Computed values

We ran r²SCAN on NbMoGe2Sb2 (Pmma) and found that its V/N is 18.7 Å³/atom. When Ga2ZnGe2Te2S (P-3m1, No. 164) is calculated with r2SCAN+rVV10, the total magnetic moment per atom is 0.00 μ_B/atom.